According to HSE06 on r2SCAN+rVV10 geometries, the 180-degree domain wall lying in (010) in ferroelectric Pca21 ZrO2 (wall of local Pbca symmetry, tetragonal pattern inverted, polar layers in registry, transverse strain 0% (a) and -3% (b)) (remark: not checked against measurements) has a γ_DW of -42.7 mJ/m² and a wall-migration barrier for the entire wall advancing one step, each O staying in its own cation tetrahedron of 490.7 mJ/m².

According to LDA on r2SCAN+rVV10 geometries, the 180-degree domain wall lying in (010) in ferroelectric Pca21 Zr0.911Si0.089O2 (opposite tetragonal pattern on the two sides, polar layers in registry, local Pbca structure, one random alloy configuration, 168-site supercell) (remark: not checked against measurements; a lower form on the path isn't counted) has a γ_DW of 8 mJ/m².

At the HSE06 on r2SCAN+rVV10 geometries level, the 180-degree domain wall lying in (010) in ferroelectric Pca21 Hf0.250Zr0.750O2 (opposite tetragonal pattern on the two sides, polar layers in registry, local Pbca structure, one random alloy configuration, 168-site supercell) (remark: not checked against measurements) shows a γ_DW of -8 mJ/m².

At the PBEsol level, the 180° domain wall on (11-20) in R3c LiNbO3 (the Y wall, at -3% biaxial strain across the polar axis) (remark: not checked against measurements) shows a γ_DW of 162.9 mJ/m², a ΔE‡ for a one-step displacement of the whole domain wall, per wall area of 51.6 mJ/m² and a ΔP between the adjacent domains of 174.4 μC cm⁻².